First-principles data

| Formula | Space group | Case | Theory | Remark | Result |
|---|---|---|---|---|---|
| HfZr<sub>2</sub>SnO<sub>8</sub> | P-42m | - | r²SCAN | - | ΔE<sub>f</sub> -3.2 eV per atom |
| Sr2AgAuPSb | Cm | - | rev-vdW-DF2 | doubtful | electronic DOS in a window of about ±0.4 eV centered on the Fermi energy 0.134 states/eV per atom |
| LuAuO2 | P63/mmc | - | r²SCAN | - | calculated E<sub>g</sub> (direct) 2.966 eV |
| Mn<sub>2</sub>CoAl | F-43m | (110) plane strained biaxially by +3% | PET-OMat-S+D3(BJ) (machine-learned potential) | - | mean atomic volume 12 A^3/atom |
| Sn<sub>3</sub>Pt<sub>2</sub>S<sub>8</sub>Se<sub>2</sub> | P3m1 | - | optPBE-vdW | - | mean atomic volume 23 A^3/atom |
| Al<sub>2</sub>PAs | I-42d | - | GW (G₀W₀@HSE06) | - | calculated E<sub>g</sub> (direct) 2.482 eV |
| SrTeSO6 | R3 | - | r²SCAN+D3(BJ)-ATM | doubtful | directionally averaged hole effective mass (harmonic mean) 3.955 m0 |
| Ca<sub>4</sub>PoTe<sub>3</sub> | Pm-3m | - | r²SCAN | - | directionally averaged hole effective mass (harmonic mean) 0.325 m0; highest Gamma-point phonon wavenumber of the calculated cell 170.4 cm⁻¹; mixing energy relative to CaPo and CaTe in the Fm-3m structure 4.193 meV per atom |
| SrRh<sub>2</sub>GeP | I4mm | - | r²SCAN+rVV10 | - | ΔE<sub>f</sub> -0.9 eV per atom |
| PbCdSnS<sub>3</sub> | P3m1 | - | CAM-B3LYP | doubtful: it relaxed to a cell whose proportions differ from the given one's by over 8% | mean atomic volume 27 A^3/atom |
| TiTe<sub>3</sub> | P2<sub>1</sub>/m | at 2 GPa | HSE06+D3(BJ) | - | calculated band gap 0.0 eV |
| TiZr2Se3S3 | P1 | - | HISS | - | calculated band gap 1.3 eV |